Simulation summary

| Compound | Symmetry | Case | Functional | Calculated band gap [eV] |
|---|---|---|---|---|
| TiGeSeTe3 | Cmc2_1 | on the lattice of ZrGeSeTe3 | HSE06+D3(BJ) | 1.0 |
| CTe2 | P4_2/mnm | at 2 GPa | r²SCAN+rVV10 | 0.5 |
| RuOsNa2F12 | C2 | - | DFT-HSE06 | 2.7 |
| WInO4 | Cmmm | +2% uniaxial strain along [010] | DFT-r2SCAN | 0.0 |
| Al6NbTi | Cmme | at 8 GPa | LAK | 0.0 |
| Ag3AsO3 | R3c | +0.75% biaxial strain in the (0001) plane | DFT-r2SCAN | 2.1 |
| Fe2AlSi | P4/mmm | - | DFT-HSE06 | 0.0 |
| Au2TaNb2 | I4/mmm | on the lattice of Nb2VAu2 | MS-PBEl | 0.0 |
| InKF3 | R3 | - | evGW0@r²SCAN | 6.5 |
| AgBr3 | R-3m | - | DFT-r2SCAN | 0.5 |
| NbW | I41/amd | - | MS2 | 0.0 |
| Al2SrBaF10 | Imm2 | - | WC | 5.5 |
| CuCN | P6mm | +2.4% biaxial strain in the (11-20) plane, other dimensions held | DFT-HSE06 | 3.2 |
| InSiGe2C3N | Pm | - | HISS+SOC | 3.4 |
| In2SbAsS6Se2 | P1 | - | TPSSh | 2.7 |
| SnNiAu | P-62m | +1.6% biaxial strain in the (11-20) plane | DFT-HSE06 | 0.0 |